According to r²SCAN, BaSrAg2S2Se (space group Cm) (remark: doubtful) has a hole mass (harmonic mean over directions) of 0.915 m_e.
According to WC, CsLiCdO2 (space group P3m1) has a hole mass (harmonic mean over directions) of 1.385 m_e.
According to TASK, Rb2SeCl4I2 (space group I4/m) has a hole mass (harmonic mean over directions) of 1.785 m_e.
At the rev-vdW-DF2 level, KCuC2 (space group P4/mmm) shows a hole mass (harmonic mean over directions) of 1.051 m_e.
At the r²SCAN level, BaPdS2O6 (space group C2/c) shows a hole mass (harmonic mean over directions) of 1.987 m_e.
At the r2SCAN+D3(BJ) level, BeCdGe2P4 (space group I-4) shows a hole mass (harmonic mean over directions) of 0.248 m_e.
At the LDA level, RbK3Na2Sb2 (space group P3m1) shows a hole mass (harmonic mean over directions) of 0.664 m_e.
According to GGA-PBEsol, CaMg2P2O8 (space group R-3) (remark: doubtful) has a hole mass (harmonic mean over directions) of 3.179 m_e.
According to TPSS, NaYSSe (space group R3m) has a hole mass (harmonic mean over directions) of 0.544 m_e.
According to GGA-PBEsol, YIn2GaN4 (space group Pm) has a hole mass (harmonic mean over directions) of 1.922 m_e, a shear modulus (Hill average) of 47.30 GPa, a Young's modulus (Hill average) of 127.2 GPa, a Poisson's ratio (Hill average) of 0.345 and a longitudinal speed of sound in a polycrystal of 5.675 km/s.
According to GGA-PBEsol, K2Li2Cd2Se3S (space group C2) has a hole mass (harmonic mean over directions) of 0.487 m_e, a shear modulus (Hill average) of 9.24 GPa, a Young's modulus (Hill average) of 24.69 GPa, a Poisson's ratio (Hill average) of 0.336 and a longitudinal speed of sound in a polycrystal of 3.067 km/s.
According to HSE, Al2S2Se (space group I4_1md) has a hole mass (harmonic mean over directions) of 1.849 m_e, a shear modulus (Hill average) of 21.37 GPa, a Young's modulus (Hill average) of 52.18 GPa, an elastic constant C11 of 75.49 GPa, an elastic constant C12 of 10.48 GPa and an elastic constant C13 of 14.11 GPa.
According to PBEsol+D3(BJ), In6TeS5 (space group Cm) has a hole mass (harmonic mean over directions) of 0.203 m_e and an energy of mixing from InTe and InS in the R-3m structure of 13.63 meV/atom.
According to r²SCAN, Ca6HfS8 (space group Fm-3m) has a hole mass (harmonic mean over directions) of 0.671 m_e.
At the GGA-PBEsol level, CsKLi4LaAcAs4 (space group Cm) shows a hole mass (harmonic mean over directions) of 0.353 m_e, a shear modulus (Hill average) of 22.24 GPa, a Young's modulus (Hill average) of 53.72 GPa, a highest zone-centre vibration of the computed cell of 385.3 cm⁻¹, an energy of mixing from K2Li4LaAcAs4 and Cs2Li4LaAcAs4 in the C2/m structure of 7.680 meV/atom and a Poisson's ratio (Hill average) of 0.208.
According to r²SCAN, KCdF2Br (space group P4/mmm) has a hole mass (harmonic mean over directions) of 0.685 m_e.
According to PBEsol+D3(BJ), Cd2MgSTe2 (space group P3m1) has a hole mass (harmonic mean over directions) of 0.234 m_e.
According to GGA-PBEsol, gallium niobate (space group I-4) (remark: doubtful) has a hole mass (harmonic mean over directions) of 3.825 m_e, an elastic constant C11 of 82.79 GPa, an elastic constant C12 of 35.58 GPa, an elastic constant C13 of 51.74 GPa, an elastic constant C33 of 76.00 GPa and a Poisson's ratio (Hill average) of 0.368.
At the AK13 level, PbMg3Se2Te2 (space group Amm2) shows a hole mass (harmonic mean over directions) of 1.085 m_e.
At the r²SCAN level, GaSb2O4Br (space group P4/mmm) shows a hole mass (harmonic mean over directions) of 0.717 m_e and a median energy of the optical transitions of 6.018 eV.
At the mBJ level, KNaTa2O6 (space group Fm-3m) (remark: doubtful) shows a hole mass (harmonic mean over directions) of 1.778 m_e.
At the r2SCAN+rVV10 level, Hf3S4Se2 (space group P31m) shows a hole mass (harmonic mean over directions) of 0.350 m_e.
According to GGA-PBEsol, Li2ZnSnS3Se (space group P1) has a hole mass (harmonic mean over directions) of 0.525 m_e, a shear modulus (Hill average) of 17.37 GPa, a Young's modulus (Hill average) of 45.54 GPa, a Poisson's ratio (Hill average) of 0.311 and a longitudinal speed of sound in a polycrystal of 4.214 km/s.
According to r2SCAN+D3(BJ), Ca2AsPS6 (space group R3) has a hole mass (harmonic mean over directions) of 1.628 m_e, a highest zone-centre vibration of the computed cell of 572.9 cm⁻¹ and an energy of mixing from CaPS3 and CaAsS3 in the R-3 structure of 3.061 meV/atom.
At the AM05 level, LiZn2InO4 (space group I-42m) shows a hole mass (harmonic mean over directions) of 0.657 m_e.
According to r²SCAN, CsRb3Pt2H4 (space group Amm2) (remark: doubtful) has a hole mass (harmonic mean over directions) of 0.994 m_e.
At the r2SCAN+SOC level, AcGaF6 (space group R-3m) (remark: doubtful) shows a hole mass (harmonic mean over directions) of 2.635 m_e.
According to r2SCAN+rVV10, YLuInF7 (space group Amm2) has a hole mass (harmonic mean over directions) of 3.685 m_e.
According to TM, Sr3SSe2 (space group Immm) has a hole mass (harmonic mean over directions) of 0.483 m_e.
At the mBEEF level, LiTiIrSn (space group F-43m) shows a hole mass (harmonic mean over directions) of 0.761 m_e.
At the mBEEF level, NaBeAs (space group P4/nmm) shows a hole mass (harmonic mean over directions) of 0.321 m_e.
According to PBEsol+SOC, RbGeSbBr6 (space group P312) (remark: doubtful) has a hole mass (harmonic mean over directions) of 5.314 m_e.